{"compound": "In4ZnMgO8", "space_group": "R3m", "system": "cadmium-for-indium substitution (4-fold site), 12.5% Cd", "method": "HSE06 hybrid DFT", "theoretical largest gap near E_F [eV]": 2.377, "theoretical gap between the highest occupied and lowest unoccupied levels [eV]": 0.304, "net μ_spin per cell [μ_B]": 1, "max. atomic spin moment m_s [μ_B]": 0.244}
{"compound": "SrBeF4", "space_group": "P21/c", "system": "Cu substituting for Be, 1 in 8", "method": "HSE06 hybrid DFT", "theoretical largest gap near E_F [eV]": 4.808, "theoretical gap between the highest occupied and lowest unoccupied levels [eV]": 4.808, "net μ_spin per cell [μ_B]": 1, "max. atomic spin moment m_s [μ_B]": 0.824}
{"compound": "SrSm2Al2O7", "space_group": "I4/mmm", "method": "HSE06 hybrid DFT", "theoretical largest gap near E_F [eV]": 3.175, "theoretical gap between the highest occupied and lowest unoccupied levels [eV]": 3.175, "max. atomic spin moment m_s [μ_B]": 4.886}
{"compound": "HfLa2SrO6", "space_group": "R3", "system": "sulfur-for-oxygen substitution (next to 1 Hf, 2 La and 1 Sr), 1 in 18", "method": "HSE06 hybrid DFT", "theoretical largest gap near E_F [eV]": 4.924, "theoretical gap between the highest occupied and lowest unoccupied levels [eV]": 4.924}
{"compound": "β-GaSe", "space_group": "P63/mmc", "system": "Co substituting for Se, 1 in 16", "measured": "undoped GaSe (hexagonal, P63/mmc): band gap = 2.09 eV", "method": "DD-RSH-CAM", "remark": "doubtful: the moment doesn't fit the electron count, so bands are partly filled on this k-mesh", "theoretical largest gap near E_F [eV]": 0.469, "theoretical gap between the highest occupied and lowest unoccupied levels [eV]": 0.000, "net μ_spin per cell [μ_B]": 1.5, "max. atomic spin moment m_s [μ_B]": 2.004}
{"compound": "Sn2ZrHfS8", "space_group": "I-4m2", "system": "neutral hafnium self-interstitial, 24-atom cell", "method": "HSE06 hybrid DFT", "theoretical largest gap near E_F [eV]": 0.514, "theoretical gap between the highest occupied and lowest unoccupied levels [eV]": 0.514}
{"compound": "IrLi2Na2O4", "space_group": "C2/m", "system": "neutral oxygen vacancy (4-fold site), 27-atom cell", "method": "HSE06 hybrid DFT", "remark": "doubtful", "theoretical largest gap near E_F [eV]": 0.788}
{"compound": "Zn2CdMgTe4", "space_group": "R3m", "system": "neutral tellurium vacancy (next to 3 Mg and 1 Zn), 32-atom cell", "method": "GW (G₀W₀@r2SCAN)", "theoretical largest gap near E_F [eV]": 1.555, "theoretical gap between the highest occupied and lowest unoccupied levels [eV]": 1.555}
{"compound": "pyrite-type GeN2", "space_group": "Pa-3", "system": "titanium-for-germanium substitution, 1 in 8", "method": "DD-PBE0", "theoretical largest gap near E_F [eV]": 2.029, "theoretical gap between the highest occupied and lowest unoccupied levels [eV]": 2.029}
{"compound": "Al7InP3As5", "space_group": "Cm", "method": "r2SCAN+D3(BJ)", "theoretical largest gap near E_F [eV]": 1.781, "theoretical gap between the highest occupied and lowest unoccupied levels [eV]": 1.781}
{"compound": "BiTaO4", "space_group": "Pnc2", "system": "neutral O vacancy (3-fold site), 24-atom cell", "measured": "undoped BiTaO4 (phase not stated): band gap = 2.7 eV", "method": "HSE06 hybrid DFT", "remark": "doubtful", "theoretical largest gap near E_F [eV]": 2.115}
{"compound": "Sr3Sn2O7", "space_group": "Cmcm", "system": "Si substituting for Sn, 25% Si", "method": "r2SCAN meta-GGA", "theoretical largest gap near E_F [eV]": 3.094, "theoretical gap between the highest occupied and lowest unoccupied levels [eV]": 3.094}
{"compound": "Ga2InP3", "space_group": "Pm", "system": "tellurium-for-phosphorus substitution (site 6 of 6), 1 in 12", "method": "HSE06 hybrid DFT", "theoretical largest gap near E_F [eV]": 1.589, "theoretical gap between the highest occupied and lowest unoccupied levels [eV]": 0.000}
{"compound": "MoSSe", "system": "2D sheet", "method": "HISS", "theoretical largest gap near E_F [eV]": 2.208, "theoretical gap between the highest occupied and lowest unoccupied levels [eV]": 2.208}
{"compound": "SnCdAg2Se4", "space_group": "I-42m", "system": "chlorine-for-selenium substitution, 1 in 20", "method": "HSE06 hybrid DFT", "theoretical largest gap near E_F [eV]": 0.708, "theoretical gap between the highest occupied and lowest unoccupied levels [eV]": 0.000}
{"compound": "Cd5STe4", "space_group": "Cm", "method": "HISS", "theoretical largest gap near E_F [eV]": 1.776, "theoretical gap between the highest occupied and lowest unoccupied levels [eV]": 1.776}